Computed values

Calculations on pyrochlore O3TaTl with r2SCAN meta-GGA yield a mean atomic volume of 15.2 Å³/atom. When Br3Sc (R-3) is measured, the density is 3.914 g/cm³. Calculations on Br3Sc [P-31m, trigonal] with r2SCAN+D4 yield a mass per unit volume of 3.84 g/cm³ and a ΔE vs. competing phases of -339 meV/atom. Calculations on N6Pr3Ta2 [I4/mmm, tetragonal] with r2SCAN meta-GGA yield a formation enthalpy of -1.57 eV per atom. Calculations on B2GeO5 [P3221, trigonal] with r2SCAN meta-GGA yield an electronic part of the relative permittivity (εel) of 2.57, a lowest optical phonon frequency at Γ of 62 cm-1 and a top of the phonon spectrum at Γ with the LO–TO correction applied of 1482 cm-1.